| formula | space group | theory | result |
|---|---|---|---|
| PdCs₃F₅ | P4/mbm, No. 127 | r²SCAN | mean Cs Bader volume 34.6 Å^3; mean Pd Bader volume 21.3 Å^3; mean F Bader volume 16.2 Å^3 |
| In₃FrCl₈ | P3̄m1, No. 164 | r2SCAN+rVV10 | ΔEf -1.4 eV/atom |
| Ba3Ag2Si2 | C2/m | r²SCAN | mean Ba Bader volume 30.2 Å^3; mean Ag Bader volume 29.9 Å^3; mean Si Bader volume 35.0 Å^3 |
| Zn₂TlCsCl₈ | R3̄, No. 148 | r2SCAN+rVV10 | E(VB) − E(VB−1) 0.00 eV |